Calculated properties

Task: estimate the r2SCAN+rVV10 result for AsH3 on the fully Si–Cl terminated Si(111) surface (adsorbed as the whole molecule, 0.87 per square nanometre).
Answer: deformation energy of the substrate 0.00 eV, ΔE_def of the adsorbate 0.00 eV, interaction energy of adsorbate and substrate frozen in their adsorbed geometries -0.15 eV, E_ads,nl (nonlocal dispersion part of the adsorption energy) -0.10 eV, adsorption ΔZPE 0.02 eV and largest harmonic wavenumber of the adsorbed species 2200 cm-1

Task: estimate the r2SCAN+rVV10 result for GaMe3 adsorbed on bare Ni(100) (coverage 1.04 per nm², intact) (remark: at best metastable, as a reacted form is lower in r2SCAN+rVV10).
Answer: deformation energy of the substrate 0.30 eV, ΔE_def of the adsorbate 1.16 eV, interaction energy of adsorbate and substrate frozen in their adsorbed geometries -3.19 eV and E_ads,nl (nonlocal dispersion part of the adsorption energy) -0.55 eV

Q: What does r2SCAN+rVV10 give for Me3Ga adsorbed on adsorbate-free Ag(111) (adsorbed as the whole molecule, 0.87 per square nanometre)?
A: The deformation energy of the substrate is 0.01 eV, the ΔE_def of the adsorbate is 0.30 eV, the interaction energy of adsorbate and substrate frozen in their adsorbed geometries is -1.13 eV and the E_ads,nl (nonlocal dispersion part of the adsorption energy) is -0.48 eV.

Task: estimate the r2SCAN+rVV10 result for EtOH adsorbed on Ge(111), with one H on each top Ge atom (adsorbed as the whole molecule, 0.80 per square nanometre).
Answer: deformation energy of the substrate 0.01 eV, ΔE_def of the adsorbate 0.00 eV, interaction energy of adsorbate and substrate frozen in their adsorbed geometries -0.24 eV and E_ads,nl (nonlocal dispersion part of the adsorption energy) -0.15 eV

Q: What does r2SCAN+rVV10 give for MoF6 on clean Al(111) (adsorbed as the whole molecule, 0.91 per square nanometre) (remark: at best metastable, as a reacted form is lower in r2SCAN+rVV10)?
A: The deformation energy of the substrate is 0.19 eV, the ΔE_def of the adsorbate is 3.05 eV, the interaction energy of adsorbate and substrate frozen in their adsorbed geometries is -6.88 eV and the E_ads,nl (nonlocal dispersion part of the adsorption energy) is -0.23 eV.

Q: What does r2SCAN+rVV10 give for NO adsorbed on Si0.5Ge0.5(100), with OH on each dimer's Si and H on its Ge, on alternate sides of the row (coverage 0.82 per nm², intact) (remark: one random arrangement of the alloy; at best metastable, as a reacted form is lower in r2SCAN+rVV10)?
A: The deformation energy of the substrate is 0.02 eV, the ΔE_def of the adsorbate is 0.01 eV, the interaction energy of adsorbate and substrate frozen in their adsorbed geometries is -0.29 eV, the E_ads,nl (nonlocal dispersion part of the adsorption energy) is -0.15 eV, the adsorption ΔZPE is 0.02 eV and the largest harmonic wavenumber of the adsorbed species is 1797 cm-1.

Q: What does r2SCAN+rVV10 give for MoCl5 adsorbed on fluorinated β-Ga2O3(010), with 2.9 terminal F and 8.7 bridging F per nm² (coverage 0.73 per nm², intact) (remark: the surface is metastable, as it has a lower form; at best metastable, as a reacted form is lower in r2SCAN+rVV10)?
A: The deformation energy of the substrate is 1.09 eV, the ΔE_def of the adsorbate is 0.96 eV, the interaction energy of adsorbate and substrate frozen in their adsorbed geometries is -3.95 eV, the E_ads,nl (nonlocal dispersion part of the adsorption energy) is -0.54 eV, the adsorption ΔZPE is 0.04 eV and the largest harmonic wavenumber of the adsorbed species is 481 cm-1.

Q: What does r2SCAN+rVV10 give for acetylacetone (enol) adsorbed on AlN(10-10), with one F on each top Al and one H on each top N (coverage 1.08 per nm², intact)?
A: The deformation energy of the substrate is 0.07 eV, the ΔE_def of the adsorbate is 0.03 eV, the interaction energy of adsorbate and substrate frozen in their adsorbed geometries is -0.91 eV and the E_ads,nl (nonlocal dispersion part of the adsorption energy) is -0.35 eV.

Task: estimate the r2SCAN+rVV10 result for SiHMe3 adsorbed on fluorinated wurtzite ZnO(10-10), with 11.9 F per nm² (coverage 0.75 per nm², intact) (remark: the surface is metastable, as it has a lower form).
Answer: deformation energy of the substrate 0.25 eV, ΔE_def of the adsorbate 0.08 eV, interaction energy of adsorbate and substrate frozen in their adsorbed geometries -1.05 eV and E_ads,nl (nonlocal dispersion part of the adsorption energy) -0.35 eV

Q: What does r2SCAN+rVV10 give for SiMe3Cl adsorbed on zinc-blende ZnS(110), with one H2S for each top Zn, a third of them split into SH and H (adsorbed as the whole molecule, 0.82 per square nanometre)?
A: The deformation energy of the substrate is 0.01 eV, the ΔE_def of the adsorbate is 0.01 eV, the interaction energy of adsorbate and substrate frozen in their adsorbed geometries is -0.46 eV and the E_ads,nl (nonlocal dispersion part of the adsorption energy) is -0.28 eV.

Task: estimate the r2SCAN+rVV10 result for Ta(NMe2)5 adsorbed on bare monoclinic HfO2(001) (adsorbed as the whole molecule, 0.95 per square nanometre) (remark: partly dissociated, with a bond stretched by over 18%; the clean slab may have lower forms; at best metastable, as a reacted form is lower in r2SCAN+rVV10).
Answer: deformation energy of the substrate 0.88 eV, ΔE_def of the adsorbate 2.61 eV, interaction energy of adsorbate and substrate frozen in their adsorbed geometries -6.08 eV and E_ads,nl (nonlocal dispersion part of the adsorption energy) -1.19 eV

Task: estimate the r2SCAN+rVV10 result for MoO2Cl2/r-GeO2(110) (clean) (adsorbed as the whole molecule, 0.93 per square nanometre).
Answer: deformation energy of the substrate 1.18 eV, ΔE_def of the adsorbate 1.76 eV, interaction energy of adsorbate and substrate frozen in their adsorbed geometries -4.60 eV, E_ads,nl (nonlocal dispersion part of the adsorption energy) -0.45 eV, adsorption ΔZPE 0.04 eV and largest harmonic wavenumber of the adsorbed species 1053 cm-1

Task: estimate the r2SCAN+rVV10 result for SiH3(NMe2) adsorbed on bare Nb(110) (coverage 0.81 per nm², intact) (remark: at best metastable, as a reacted form is lower in r2SCAN+rVV10).
Answer: deformation energy of the substrate 0.24 eV, ΔE_def of the adsorbate 2.15 eV, interaction energy of adsorbate and substrate frozen in their adsorbed geometries -5.25 eV and E_ads,nl (nonlocal dispersion part of the adsorption energy) -0.49 eV

Task: estimate the r2SCAN+rVV10 result for O3 adsorbed on GaN(10-10) carrying a single NH2 on every top-layer Ga and a single H on every top-layer N (adsorbed as the whole molecule, 1.01 per square nanometre) (remark: at best metastable, as a reacted form is lower in r2SCAN+rVV10).
Answer: deformation energy of the substrate 0.09 eV, ΔE_def of the adsorbate 0.07 eV, interaction energy of adsorbate and substrate frozen in their adsorbed geometries -0.88 eV, E_ads,nl (nonlocal dispersion part of the adsorption energy) -0.19 eV, adsorption ΔZPE 0.03 eV and largest harmonic wavenumber of the adsorbed species 1103 cm-1

Q: What does r2SCAN+rVV10 give for bare Pt(111) with adsorbed CpCo(CO)2 (adsorbed as the whole molecule, 0.94 per square nanometre) (remark: the program warned about an electronic state)?
A: The deformation energy of the substrate is 0.29 eV, the ΔE_def of the adsorbate is 2.14 eV, the interaction energy of adsorbate and substrate frozen in their adsorbed geometries is -5.59 eV and the E_ads,nl (nonlocal dispersion part of the adsorption energy) is -0.85 eV.

Q: What does r2SCAN+rVV10 give for ZnEt2 adsorbed on bare tetragonal W2N(001), of the β-Mo2N type (adsorbed as the whole molecule, 0.68 per square nanometre) (remark: the surface is metastable, as it has a lower form; at best metastable, as a reacted form is lower in r2SCAN+rVV10)?
A: The deformation energy of the substrate is 0.23 eV, the ΔE_def of the adsorbate is 0.92 eV, the interaction energy of adsorbate and substrate frozen in their adsorbed geometries is -3.72 eV and the E_ads,nl (nonlocal dispersion part of the adsorption energy) is -0.68 eV.